With rev-vdW-DF2, we obtain for Cu(acac)2(ads) on Cu(111) (acac: acetylacetonate) (remark: this method missed its lab check) a surface binding energy of the adsorbate, Eb (negative if bound) of -1.55 eV and an E_f (vs. Cu(s), CH4(g), H2O(g), H2(g)) of 10.32 eV. With r2SCAN+rVV10, we obtain for WCl5 on the bare p(2×2)-reconstructed Si(100) surface with buckled dimers (not dissociated, surface concentration 0.85E14 cm-2) (remark: this method missed its lab check; at best metastable, as a reacted form is lower in r2SCAN+rVV10) an adsorption energy, negative when adsorption is favourable of -3.17 eV. With vdW-DF2, we obtain for Si(OEt)4 adsorbed on Mo(110), with half a layer of O in threefold hollows (2×1) (not dissociated, surface concentration 0.89E14 cm-2) (remark: not checked against measurements; at best metastable, as a reacted form is lower in r2SCAN+rVV10) an adsorption energy, negative when adsorption is favourable of -1.22 eV. Calculations on trifluoroacetylacetone (enol) adsorbed on α-cristobalite SiO2(101) with 2.4 OSiMe3 and 2.4 OH per nm² (coverage 0.61 per nm², intact) with ωB97M-V//r2SCAN+rVV10 (remark: not checked against measurements; distant slab atoms move, so it may depend on the cell's size; one of several forms of this termination; at best metastable, as a reacted form is lower in r2SCAN+rVV10) yield an adsorption energy, negative when adsorption is favourable of -0.78 eV. With HSE06-D3//r2SCAN+rVV10, we obtain for SiMe3Cl adsorbed on hydroxylated monoclinic HfO2(-111), with 2.3 terminal OH, 2.3 bridging OH and 2.3 H2O per nm² (not dissociated, surface concentration 0.76E14 cm-2) (remark: not checked against measurements) an adsorption energy, negative when adsorption is favourable of -0.77 eV. Calculations on pyridine adsorbed on Ge(100)-(2×1), with one Cl on each dimer atom (not dissociated, surface concentration 0.78E14 cm-2) with rev-vdW-DF2//r2SCAN+rVV10 (remark: not checked against measurements; a bond of the surface opens) yield an adsorption energy, negative when adsorption is favourable of -0.53 eV. With rev-vdW-DF2//r2SCAN+rVV10, we obtain for COS adsorbed on hydroxylated α-Al2O3(0001), with 15.3 bridging OH per nm² (coverage 0.73 per nm², intact) (remark: not checked against measurements) an adsorption energy, negative when adsorption is favourable of -0.30 eV. With r2SCAN+rVV10//rev-vdW-DF2, we obtain for Ru(C6H6)(chd) adsorbed on Ru(0001) (chd: 1,3-cyclohexadiene) (remark: the same calculation in rev-vdW-DF2 missed its lab check) a surface binding energy of the adsorbate, Eb (negative if bound) of -2.15 eV and a formation energy referenced to solid Ru and gas-phase CH4 and H2 of 13.27 eV. Calculations on In(acac)3 adsorbed on hydroxylated wurtzite ZnO(0001), with 5.6 bridging OH per nm² (coverage 0.69 per nm², intact) with RPBE-D3//r2SCAN+rVV10 (remark: not checked against measurements; partly dissociated, with a bond stretched by over 18%; the slab has an unscreened polarization field; a bond of the surface opens) yield an adsorption energy, negative when adsorption is favourable of -2.35 eV.